- PdAu in Pm-3m: r2SCAN meta-GGA bulk modulus 166 GPa
- Mg(OH)F in Pnma: r2SCAN meta-GGA bulk modulus 75 GPa
- CaAuInAl in Amm2: r2SCAN meta-GGA bulk modulus 70 GPa
- Sr2ZnAsP in Cmc21: r2SCAN+rVV10 bulk modulus 51 GPa